First-principles data

## MnSn2 [I4/mcm], substitutional calcium impurity at the manganese site, dopant: Ca, 12.5%
hybrid DFT (HSE06) results
density of states within about 0.4 eV of the Fermi level: 0.442 states/eV per atom
spin polarisation near the Fermi level: -21.43 %
net spin moment of the cell: 26.77 μB
largest spin moment on one atom: 4.362 μB

## TiCl2 [Fmm2], substitutional zirconium impurity at the titanium site, substituted fraction x = 1/12
DFT (LDA) results
remark: doubtful: it includes the strain energy of another functional's geometry
substitution energy: -0.34 eV

## WPO5 [C2/c], substitutional nitrogen impurity at the oxygen site (site 3 of 3), substituted fraction x = 1/20
mBEEF results
density of states within about 0.4 eV of the Fermi level: 0.360 states/eV per atom

## Ba2Cu3Se2O2 [I4/mmm], (100) facet, 4.0-Å-thick slab
DFT (PBEsol) results
work function: 4.61 eV

## CaMg5Se6 [C2/m], (010) facet, 11.7-Å-thick slab
N12 results
electron affinity: 3.84 eV

## double perovskite MgLa2GeO6
hybrid DFT (HSE06) results
computed widest gap near the Fermi level: 6.102 eV
computed gap between filled and empty levels: 6.102 eV

## LaPdBi2 [C2/m]
DFT (PBEsol) results
density of states within about 0.4 eV of the Fermi level: 0.570 states/eV per atom

## La4Ti2Zn2Bi3AsO4 [Fmm2]
DFT (r2SCAN) results
density: 7.426 g/cm³
mean distance to the nearest neighbour: 2.521 Å
lattice constant a: 8.388 Å
lattice constant b: 8.410 Å
lattice constant c: 19.63 Å
mean distance from As to its 4 nearest neighbours: 2.570 Å

## ScCu5Ga7 [C2], neutral Ga vacancy (next to 6 Cu, 7 Ga and 1 Sc), 26-atom cell, from the pure elements
PET-OMat-S (machine-learned potential) results
formation energy: 1.25 eV

## TaV2N [C2/m], (010) facet, 8.7-Å-thick slab
rev-vdW-DF2 results
computed band gap: 0.00 eV

## YNiCu, (110) thin film, about 9 Å thick, orientation given in the ordered crystal's axes, with gold in place of the outermost copper
DFT (PBEsol) results
density of states within about 0.2 eV of the Fermi level: 0.651 states/eV per atom

## K5CoSeO2 [P4/mmm], neutral O vacancy, 36-atom cell
EV93 results
net spin moment of the cell: 8.005 μB
largest spin moment on one atom: 1.994 μB

## CoTeBr [C2/m], sheet, 5 layers
r2SCAN+rVV10 results
electron affinity: 4.52 eV

## chalcopyrite CuGaSe2 [I-42d], (110) surface, 4.0 Å film
DFT (PBEsol) results
ionization potential: 5.61 eV

## Ag2HgSiSe2Te2 [C2]
DFT (r2SCAN) results
lattice constant a: 13.59 Å
lattice constant b: 6.103 Å
lattice constant c: 6.066 Å

## Cu4MnTe2Se2 [C2]
TM results
remark: doubtful: it includes the strain energy of another functional's geometry
energy of mixing from Cu4MnSe4 and Cu4MnTe4 in the I-42m structure: 1.599 meV/atom